First-principles data

Within r2SCAN ΔSCF on r2SCAN+rVV10 geometries, a surface In atom (bonded to 6 O; 3.7 Å below the adsorbate-free surface's top heavy atom) beside reacted InEt3 (split into C4H10In (on O) and C2H5 (on In)) on clean a-InGaZnO4 slab (adsorption density 0.86 nm⁻²) (remark: its lab check passed, but had no case like this; one small patch, and a learned potential made the glass; other products may be lower) is found to have a XPS chemical shift of In 3d5/2 from the substrate component of 0.10 eV, an In 3d5/2 CLS in the initial-state approximation, relative to the substrate peak of 0.16 eV and a final-state contribution to the In 3d5/2 core-level shift relative to the substrate peak of -0.06 eV.

Within transition-state theory on rev-vdW-DF2//r2SCAN+rVV10, the reaction O-H* + Mo(C6H6)2 → O-Mo(C6H6)(C6H6·H)* at a full inhibitor layer of (dimethylamino)trimethylsilane (bound by SiMe3(NMe2) + H* → SiC3H9* + C2H7N; 2.8 per nm²), less one molecule per cell, on amorphous SiO2 with 4.1 OH per nm² (1.45 nm² cell, gas at 10 Pa) (remark: not checked against measurements; a structure isn't fully relaxed; one patch of a glass that a learned potential made; the product can fall back, so it assumes a further step that takes 1 s; the slab has a lower form; with estimated vibrations) is found to have a base-10 logarithm of the per-site net rate in s⁻¹ at 150 °C, assuming no competing reactions of -18.9, a base-10 logarithm of the per-site net rate in s⁻¹ at 250 °C, assuming no competing reactions of -16.5 and a base-10 logarithm of the per-site net rate in s⁻¹ at 350 °C, assuming no competing reactions of -16.1.

Within DFT-HSE06, Mg on Hf's site next to N on O's site in monoclinic HfO2 [P21/c] (charge +2, spin 1/2, on the O site with 3 Hf at a mean 2.08 Å, about C1 symmetry, nucleus: Hf with 6 O at 2.00 to 2.26 Å and 1 N at 2.61 Å, 2.61 Å from the atom with the most spin) (remark: the isotropic part lacks core polarization) is found to have a smallest-magnitude principal value of the ¹⁷⁷Hf hyperfine tensor of -8.22 MHz, a ¹⁷⁷Hf principal hyperfine coupling constant (middle by magnitude) of -15.5 MHz and a ¹⁷⁷Hf HFC principal value A_ii (greatest in magnitude) of -16.9 MHz.

the reaction Mo((CH3)3CN)2(N(CH3)2)2(g) → Mo(s) + 2 CH3C(CH2)CH3(g) + 4 HCN(g) + 5 H2(g) was studied in RPBE//rev-vdW-DF2 (remark: this method missed its lab check, putting depositions too far uphill), where its reaction energy (electronic) equals 7.17 eV, its reaction free energy ΔG(T = 200 °C, p_i = 1 bar for each gas) equals -1.15 eV, its reaction free energy ΔG(T = 300 °C, p_i = 1 bar for each gas) equals -2.58 eV and its reaction free energy ΔG(T = 400 °C, p_i = 1 bar for each gas) equals -4.02 eV.